Simulation summary

Crystal, Symmetry, Case, experiment, Theory, Remark, Result
Br6Cs2HfZr, No. 164, -, -, RPBE, -, calculated band gap 0.00 eV
MnO6Si2Zn, No. 15, -, -, PBE+U, -, largest spin moment on one atom 4.650 μB
GeN8Si5, No. 82, +1.5% biaxial strain parallel to (100), -, r²SCAN+D3(BJ)-ATM, doubtful, hole mass (harmonic mean over directions) 1.373 m_e
monoclinic WO3, P21/c, -, "formation enthalpy = -841 kJ/mol, or -2.179 eV/atom (298 K)", r2SCAN meta-GGA, -, energy of formation -2.31 eV per atom
HgTe6Zn5, No. 8, -, -, PET-MAD-S 1.6 (machine-learned potential), -, volume 29.6 Å³ per atom
CuFe6Sn4, No. 166, under an applied pressure of 20 GPa, -, RPBE, -, net moment 1.05 μB per atom
VZr2, No. 187, -, -, r2SCAN meta-GGA, doubtful: it includes the strain energy of another functional's geometry, energy of formation 0.28 eV per atom
Ag3Zn2, R-3m, -, -, r2SCAN meta-GGA, doubtful, density of states within about 0.2 eV of the Fermi level 0.249 states/eV per atom